## tetragonal AsMg$_4$P$_2$Rb (space group P4/mmm), uniaxial [100] strain of +3.6%
r2SCAN results
volume: 25.7 Å³ per atom

## tetragonal Al$_2$Pd$_3$Sc (space group P4/mmm)
PET-OMAD-S (machine-learned potential) results
volume: 15.1 Å³ per atom

## hexagonal GeNbPd (space group P$\bar{6}$m2)
PBEsol results
volume: 15.5 Å³ per atom

## PtB2O4 (space group C2/c)
vdW-DF2 results
volume: 9.8 Å³ per atom

## orthorhombic Si$_2$Sn (space group Imma), at a pressure of 1 GPa
PBEsol results
volume: 23.7 Å³ per atom

## trigonal SSe$_3$SnTa (space group P3m1)
rev-vdW-DF2 results
volume: 23.9 Å³ per atom

## TaNbCN (space group Pmma)
PET-OMat-S (machine-learned potential) results
volume: 11.0 Å³ per atom

## SrCa5S2Se4 (space group C2/m)
PBEsol results
volume: 25.0 Å³ per atom

## ScAgIn (space group Pm)
r2SCAN results
volume: 20.9 Å³ per atom

## monoclinic AlGa$_3$Se$_4$ (space group C2)
SevenNet-0 (machine-learned potential) results
volume: 24.6 Å³ per atom

## AgInSiTe4 (space group I-4)
mBEEF results
volume: 33.2 Å³ per atom

## Co3Al2Ge2 (space group Immm)
HSE03 results
volume: 12.5 Å³ per atom